Calculated properties

TlSbSi2Se6 [P-1] by r2SCAN+rVV10 => heat of formation -0.4 eV per atom
Nb9B2N8 [P-6m2] by r²SCAN => magnetic moment 0.0 μB/atom
Zr4Si5Se [Cmcm] by r²SCAN => volume per atom 18 A^3/atom
TlAlS2 [C2/c] by r2SCAN+rVV10 => magnetic moment 0.0 μB/atom
Ni2Ga2Ge [P-3m1], (10-10) facet, no spin by r²SCAN => surface energy 1.0 J m⁻²
HgBeO2 [P21] by r2SCAN+rVV10 => magnetic moment 0.0 μB/atom
PbSi3C4 [P-43m] by r²SCAN => magnetic moment 0.0 μB/atom
Sc3Hf2N5 [I4/mmm] by r2SCAN+rVV10 => G-modulus 191 GPa, Young modulus 455 GPa
HfMoO5 [C2/c], (110) facet by r²SCAN => surface energy 0.6 J m⁻²
Na2W2O7 [Cmc21] by r²SCAN => G-modulus 48 GPa, Young modulus 123 GPa
LiCa7Mg16F48 [P2] by r²SCAN => crystal density 2.84 g/cm3, energy above the lowest-energy combination of other phases 59 meV/atom, cohesion energy 5.01 eV per atom
Sr2Al2S5 [C2/c], (100) surface by r²SCAN => IP 6.1 eV
Ca10(O2)(PO4)6 [P1] by r²SCAN => volume per atom 13 A^3/atom
K4MgTe3 [P21] by r2SCAN+rVV10 => crystal density 3.01 g/cm3, energy above the lowest-energy combination of other phases 49 meV/atom, cohesion energy 2.81 eV per atom
CdBeTe2 [P-4m2] by r2SCAN+rVV10 => volume per atom 28 A^3/atom
Cs3SeS4 [P-1] by r2SCAN+rVV10 => G-modulus 5 GPa, Young modulus 13 GPa
LiAl3As2S2 [Pmc21] by r2SCAN+rVV10 => heat of formation -1.0 eV per atom
Ag2CdSnSe3S [Cm] by HSE06 => theoretical direct gap E_g^dir 0.82 eV
Li4PtAg3AuSn3 [P3m1] by r²SCAN => heat of formation -0.4 eV per atom
SrMgB2O5 [P21] by r²SCAN => heat of formation -2.9 eV per atom
Ba3Sn2Te6 [R-3c], (01-15) facet by r²SCAN (remark: perhaps lowered by a distortion) => surface energy 0.3 J m⁻²
CsAlF4 [P4/mbm] by r2SCAN+rVV10 => theoretical bandgap 8.2 eV
Zn4PS2Br [Pmn21] by r²SCAN => volume per atom 21 A^3/atom
DyLuCu2O4 [P-3m1] by optB86b-vdW => volume per atom 15 A^3/atom